Computed values

r2SCAN meta-GGA run on Ta2As4O11 in P-1 finished: density = 5.58 g/cm³, energy above competing phases = 36 meV/atom, cohesive energy = 5.43 eV/atom
r²SCAN+rVV10 run on Cs2Mg3Te4 in Ibam, #72 finished: formation energy = -1.2 eV/atom
r2SCAN meta-GGA run on Ba2Pt3Ge5 in Ibam finished: density = 9.59 g/cm³, energy above competing phases = 34 meV/atom, cohesive energy = 4.78 eV/atom, states at Fermi level = 0.36 per eV per atom
r2SCAN meta-GGA run on Li4BaPb8 in I4/mmm, #139 finished: formation energy = -0.3 eV/atom
DFT (PBEsol) run on Ti4Zn2O in C2/m finished: shear modulus = 72 GPa, Young's modulus = 186 GPa
r2SCAN meta-GGA run on Al4SiO8 in C2/m finished: volume = 9 Å³/atom
r²SCAN+rVV10 run on Rb2HgAsBr6 in Fm-3m, #225 finished: computed band gap = 0.0 eV
r2SCAN meta-GGA run on Nb2Mn3Al in P6_3/mmc, #194 finished: volume = 15 Å³/atom
r²SCAN+rVV10 run on Y4AuTe3 in R-3m, temperature: 300 finished: share of the heat-carrying phonons' scattering that is by four-phonon collisions at 300 K by the Boltzmann equation in r2SCAN = 11.3 %, free path beyond which half of the heat is carried at 300 K by the Boltzmann equation in r2SCAN = 25.4 nm, rise in the lattice thermal conductivity in r2SCAN with dispersion forces at 300 K with one isotope of each element = 0.52 %
DFT (PBEsol) run on GdZnSn in P6_3/mmc, #194 finished: largest spin polarisation along any direction of a current that phonons alone scatter = 0.00 %, size of the mean spin polarisation of a current that phonons alone scatter = 0.00 %
Meep, on r²SCAN with the gap of HSE06 run on CaZrGeO5 in P-1 finished: efficiency of a flat lens's zone at 365 nm = 45.9 %
r²SCAN+rVV10 run on Sn5SbTe4 in I4/mmm, #139, (112) surface plane finished: work function = 4.4 eV